Within PET-OMat-S (machine-learned potential), the (010) surface of Zr2CoGa (P21/m) (5.6 Å film) is found to have a surface energy of 1.7 J/m2.